Simulation summary

With SevenNet-l3i5 (machine-learned potential), we obtain for VAu2 (No. 71) (remark: doubtful: it relaxed to a cell whose proportions differ from the given one's by over 8%) a formation energy per atom of 0.0 eV per atom.
Calculations on Zr4CuZnGa2 (No. 166) with SevenNet-0 (machine-learned potential) yield a formation energy per atom of -0.4 eV per atom.
With MS2, we obtain for Sc2AgMg (No. 63) (remark: doubtful: it includes the strain energy of another functional's geometry) a formation energy per atom of -0.2 eV per atom.
Calculations on VPdIr4 (No. 12) with DFT (PBEsol) yield a formation energy per atom of -0.2 eV per atom.
Calculations on MgCo2Zn3Sn2 (No. 156) with MACE-MPA-0 (machine-learned potential) yield a formation energy per atom of 0.0 eV per atom.
With r2SCAN meta-GGA, we obtain for AlGaTeSSe (No. 7) (2 + 2 superlattice) a formation energy per atom of -0.8 eV per atom.
With r2SCAN meta-GGA, we obtain for TiAlRu (Pmmm) (1 + 1 superlattice) a formation energy per atom of -0.6 eV per atom.
With WC, we obtain for PtAuAg2 (No. 166) (1 + 1 superlattice) (remark: doubtful: it includes the strain energy of another functional's geometry) a formation energy per atom of 0.0 eV per atom.
Calculations on B19 TiAu (Pmma) with HSE06 hybrid DFT yield a formation energy per atom of -0.5 eV per atom.
Calculations on Nb2SnSiAs2 (P21/m) (2 + 2 superlattice) with DFT (PBEsol) yield a formation energy per atom of -0.4 eV per atom.
With r2SCAN meta-GGA, we obtain for Ca2La2Zn2Al (R-3m) (2 + 2 superlattice) a formation energy per atom of -0.2 eV per atom.
Calculations on Nb2Te2Se (No. 12) with DFT (PBEsol) yield a formation energy per atom of -0.6 eV per atom.
With DFT (PBEsol), we obtain for MnSnNi6 (No. 123) (1 + 1 superlattice) a formation energy per atom of -0.1 eV per atom.
With OFR2, we obtain for LaNb2Si2C (No. 123) (remark: doubtful: it includes the strain energy of another functional's geometry) a formation energy per atom of -0.7 eV per atom.
Calculations on CsRbCd2Sb2 (No. 99) with DFT (PBEsol) yield a formation energy per atom of -0.4 eV per atom.
Calculations on CaCdSi2O6 (No. 123) (1 + 1 superlattice) with DFT (PBEsol) yield a formation energy per atom of -2.4 eV per atom.